Simulation summary

an optimally tuned hybrid with spin-orbit coupling gives Be2GeSiP4 [I-4] a theoretical bandgap energy of 1.63 eV.
r²SCAN predicts that Sr3Rh8B6 [Fmmm] has a density of 8.04 g cm⁻³, an energy relative to the most stable decomposition products of -2 meV/atom, a cohesive energy of 5.68 eV per atom and a DOS at the Fermi level of 0.27 per eV per atom.
HSE06 predicts that Ba6Ga2O8(O2) [I4/m] has a theoretical bandgap energy of 4.21 eV.
r²SCAN gives Nb4FeSi [No. 124] a formation enthalpy of -0.26 eV per atom.
r²SCAN gives MgTiNi [P4/nmm] a formation enthalpy of -0.23 eV per atom.
HSE06 predicts that HfNb2O7 [No. 205] has a theoretical bandgap energy of 5.39 eV.
r²SCAN predicts that ZrIrGe [No. 62] has a formation enthalpy of -0.97 eV per atom.
r²SCAN gives CoBe2 [No. 63] a spin polarization of the current (negative for minority spin) of 0.00 %, a smallest principal plasma frequency of 3.79 eV, a largest principal value of the plasma frequency tensor of 6.40 eV, a resistivity–mean free path product of 10.7 10⁻¹⁶ Ω m², a ρ0λ along the optimal transport axis of 6.7 10⁻¹⁶ Ω m² and a ρλ along the worst axis of 16.3 10⁻¹⁶ Ω m².
r²SCAN gives Nb4GaB [Cmcm] a total magnetic moment per atom of 0.00 μ_B/atom.
r2SCAN+rVV10 predicts that CaIn [No. 139] has a volume of 27.8 Å³ per atom.
r²SCAN gives Ta4Nb2C5 [No. 12] a phonon-limited resistivity at 300 K along the most conductive direction (r2SCAN) of 29.39 μΩ cm, a ratio of the largest to the smallest principal resistivity calculated with r2SCAN of 1.50, a r2SCAN electron-phonon resistivity at 77 K in the Ziman approximation of 3.92 μΩ cm, a r2SCAN relative temperature coefficient of the electron-phonon resistivity, d(ln ρ)/dT, at 300 K of 0.434 % per K, a r2SCAN Drude scattering time τ at 300 K of 9.7 fs and a plasma energy ħω_p (r2SCAN) of 3.84 eV.
r2SCAN+U gives majindeite (Mg2Mo3O8) a Γ_4ph/Γ_total of heat-carrying phonons at 300 K (r2SCAN+U, BTE) of 1.6 % and an enhancement of lattice thermal conductivity by isotopic purification at 300 K (r2SCAN+U) of 5.5 %.